DFT results

[GGA-PBEsol] In3GaPSb3 (space group R3m, #160): calculated band gap Eg = 0.00 eV
[GGA-PBEsol] MgCo6P4 (space group P-6m2, #187), Cl_P center (9-fold site), 1 in 12: ΔE_sub = 4.80 eV
[GGA-PBEsol] (110)-oriented Hf2Pt3Pd surface (space group P4mm, #99), 9.7 Å film: work function φ = 4.52 eV
[r²SCAN] (100)-oriented Pt4Zn3Ga surface (space group I4/mmm, #139), 4.0 Å film: mean nearest-neighbor separation = 2.564 angstrom, vertical distance between the film's topmost and bottommost nuclei = 2.608 angstrom, shortest nearest-neighbor distance = 2.526 angstrom